First-principles data

* NaCl-type cesium fluoride, +3% isotropic strain within the (001) plane: r²SCAN E_strain 6.769 meV atom⁻¹, average in-plane stress (tensile positive) 1.412 GPa